DFT results

When a neutral Ni vacancy (site 4 of 5) in Mn2FePdNi8 (space group Amm2) (24-atom cell, from the pure elements) is calculated with DFT (PBEsol), the defect formation energy is 2.01 eV.

When the (101̄0) hexagonal BaAu₅ surface (space group No. 191) (film 8.0 angstroms in thickness) is calculated with rev-vdW-DF2, the density of states within about 0.2 eV of the Fermi level is 0.651 states/eV per atom.

We ran DFT (r2SCAN) on the point defect Al_In (12-fold site) in hexagonal BaPt₄In₆ (space group No. 187) (substituted fraction x = 1/18) and found that its density of states within about 0.4 eV of the Fermi level is 0.335 states/eV per atom.

When the (100) tetragonal Ti₅ZnGa₂ surface (space group No. 139) (film 9.9 angstroms in thickness) is calculated with HISS, the work function is 4.02 eV.

We ran DFT (PBEsol) on the (010) surface of Sc5AsSe5 (space group C2/m) (8.1 Å film) and found that its surface energy is 0.54 J/m2.

When the (101) tetragonal Rb₂TeO₂F₄ surface (space group No. 87) (film 5.1 angstroms in thickness) is calculated with hybrid DFT (HSE06), the ionization energy is 7.40 eV.

We ran DFT (PBEsol) on the neutral point defect V_Si (next to 6 Au and 3 Y) in trigonal YAuSi (space group No. 157) (27-atom supercell) and found that its density of states within about 0.4 eV of the Fermi level is 0.307 states/eV per atom.

When the (110) tetragonal Mg₂AuSn surface (space group No. 123) (film 13.8 angstroms in thickness) is calculated with DFT (r2SCAN), the density of states within about 0.2 eV of the Fermi level is 0.323 states/eV per atom.

We ran hybrid DFT (HSE06) on the (110) orthorhombic SrCaAuAl surface (space group No. 38) (film 9.4 angstroms in thickness) and found that its density of states within about 0.2 eV of the Fermi level is 0.604 states/eV per atom.

When the (100) monoclinic W₂Mo₈Cr surface (space group No. 12) (film 7.6 angstroms in thickness) is calculated with hybrid DFT (HSE06), the theoretical band gap is 0.00 eV.

When the point defect As_S in tetragonal Cu₂InBS₄ (space group No. 82) (substituted fraction x = 1/20) is calculated with r2SCAN+rVV10, the net spin moment of the cell is 1 μB and the largest spin moment on one atom is 0.150 μB.

We ran DFT (PBEsol) on the point defect Te_Cl (site 1 of 2) in tetragonal Cs₂AgPbCl₆ (space group No. 87) (substituted fraction x = 1/18) and found that its lattice constant a is 7.521 Å, its lattice constant c is 10.74 Å, its mean distance from the doped site to its 2 nearest neighbours is 2.803 Å and its change in volume per atom is 2.032 %.